Formula & Symmetry & measured & Method & Remark & Result \\
\hline
As1 La4 Sb3 & Cmmm & - & r²SCAN+rVV10 & - & mean Bader atomic volume of lanthanum 24.2 Å³; mean Bader atomic volume of antimony 44.2 Å³; mean Bader atomic volume of arsenic 38.6 Å³ \\
Co1 O5 Sc1 Sr2 & P2$_{1}$ & - & r²SCAN+U & - & mean Bader atomic volume of strontium 15.8 Å³; mean Bader atomic volume of cobalt 9.2 Å³; mean Bader atomic volume of scandium 8.6 Å³; mean Bader atomic volume of oxygen 14.2 Å³ \\
Mo1 Nb2 W8 & C2/m & - & DFT (r2SCAN) & - & stiffness coefficient c$_{46}$ 0.7 GPa \\
Ni2 Sc3 Zr1 & Pmc2$_{1}$ & - & DFT (r2SCAN) & - & atomic volume 18.6 Å^3/atom \\
Au8Sn2Bi & C2/m & - & DFT (r2SCAN) & - & Fermi-level density of states 0.37 per eV per atom \\
Cu4 Si2 Sr3 & C2/m & - & DFT (r2SCAN) & - & width of the hyperbolic region 0.00 eV; average imaginary part of the interband relative permittivity (800–2500 nm) 27 \\
nickel(II) niobate (NiNb$_{2}$O$_{6}$) & P1 & - & r²SCAN+U & - & formation energy per atom -2.59 eV per atom \\
Cu1 Mn3 Ni12 & P4/mmm & - & DFT (r2SCAN) & - & plasma frequency 5.07 eV; square root of the mean-square Fermi velocity 4.08 ×10⁵ m/s; ρλ 10.2 ×10⁻¹⁶ Ω m²; smallest principal plasma frequency 4.74 eV; highest plasma frequency ω$_{p}$ in any direction 5.23 eV; figure of merit ρλ along the optimal transport axis 9.07 ×10⁻¹⁶ Ω m² \\
La2CuGe & P21/m & - & DFT (r2SCAN) & - & partial DOS of La 5d states at E$_{F}$ per eV and La atom 1.09; partial DOS of La 4f states at E$_{F}$ per eV and La atom 0.087; partial DOS of Cu 3d states at E$_{F}$ per eV and Cu atom 0.072; partial DOS of Ge 4s states at E$_{F}$ per eV and Ge atom 0.018; partial DOS of Ge 4p states at E$_{F}$ per eV and Ge atom 0.29 \\
aluminum(III) oxide (Al$_{2}$O$_{3}$) & P2$_{1}$/c & Al2O3 (phase not stated): band gap = 9.0 eV; Al2O3 (α (corundum), R-3c): band gap = 9.0 eV (approximate value) & hybrid DFT (HSE06) & - & calculated direct band gap 6.37 eV; calculated SOC-corrected band gap 6.37 eV \\
Ge3 Pd1 Pt4 Sr2 & P$\bar{4}$m2 & - & DFT (r2SCAN) & - & width of the hyperbolic region 0.00 eV; average imaginary part of the interband relative permittivity (800–2500 nm) 32 \\
In1 Mn4 Ti5 & P4/mmm & - & DFT (r2SCAN) & - & number of electrons in occupied 5p states per In atom 2.5; E$_{F}$-referenced center of mass of the occupied In 5p partial DOS -3.20 eV \\
F1 Fr2 H1 & I4$_{1}$/amd & - & r²SCAN+rVV10 & - & electric field gradient V$_{zz}$ at Fr 0.49 ×10²¹ V/m²; η of the EFG at Fr 0.19; electric field gradient V$_{zz}$ at H -0.017 ×10²¹ V/m²; η of the EFG at H 0.00; modulus of the hydrogen nuclear quadrupole coupling e²Qq/h 0.0012 MHz; highest nuclear quadrupole resonance frequency of hydrogen 0.0009 MHz \\
Mg1 Sb2 & Immm & - & r²SCAN+rVV10 & - & incompressibility 57 GPa \\
C3 Ga3 Nb2 Zr4 & C2/c & - & DFT (r2SCAN) & - & number of electrons in occupied 4d states per Zr atom 2.9; E$_{F}$-referenced center of mass of the occupied Zr 4d partial DOS -2.64 eV; number of electrons in occupied 4d states per Nb atom 4.0; E$_{F}$-referenced center of mass of the occupied Nb 4d partial DOS -2.86 eV; number of electrons in occupied 4s states per Ga atom 1.2; E$_{F}$-referenced center of mass of the occupied Ga 4s partial DOS -6.08 eV \\
TiNb14Pt & Cmmm & - & DFT (r2SCAN) & - & Fermi-level density of states 1.11 per eV per atom \\
C$_{16}$H$_{6}$Cu$_{2}$N$_{16}$ & P2$_{1}$/c & - & r²SCAN+rVV10 & - & G-modulus 5.3 GPa; modulus of elasticity in tension 14.4 GPa; Poisson's ratio σ 0.36; density 1.97 g/cm^3; K 13.8 GPa; elastic anisotropy index Aᵁ 4.7 \\
K2 Li2 O4 Zr1 & C2/m & - & DFT (r2SCAN) & - & number of electrons in occupied 3p states per K atom 6.0; DOS-weighted average of E − E$_{VBM}$ over occupied K 3p states -12.57 eV; number of electrons in occupied 4d states per Zr atom 1.8; DOS-weighted average of E − E$_{VBM}$ over occupied Zr 4d states -2.45 eV; number of electrons in occupied 2p states per O atom 5.2; DOS-weighted average of E − E$_{VBM}$ over occupied O 2p states -1.35 eV \\
Cs1 Mg1 Sc1 Se3 & P2$_{1}$/m & - & r²SCAN+rVV10 & - & conduction-band density-of-states effective mass 1.8 mₑ; 300 K effective density of conduction-band states N$_{C}$ 6.2e+19 per cm³; CB1–CB2 separation 0.26 eV; hole eff. mass 1.1 mₑ; hole density-of-states effective mass 1.2 mₑ; effective density of states in the valence band at room temperature 3.3e+19 per cm³ \\
Ag1 S3 Sb2 Te1 & R$\bar{3}$m & - & r²SCAN+rVV10 & - & colour parameter L* 71; colour parameter a* -1; colour coordinate b* -2; CIELAB chroma C* 3 \\
Cd1 Fr1 Gd1 Se3 & Cmcm & - & r²SCAN+rVV10 & - & VB1–VB2 splitting in the spin channel of the VBM 0.00 eV \\
Al5 La1 Ru2 & Immm & - & DFT (r2SCAN) & - & formation energy per atom -0.58 eV per atom \\
Cl6 Ge1 Ho1 Tl1 & P312 & - & hybrid DFT (HSE06) & 4f levels left out & calculated direct band gap 4.79 eV; calculated SOC-corrected band gap 4.39 eV; calculated minimum direct band gap with spin-orbit coupling 4.64 eV \\
Ag1 Cu8 & Immm & - & DFT (r2SCAN) & - & closest Cu–Cu contact distance 2.51 Å; closest Ag–Ag contact distance 2.61 Å \\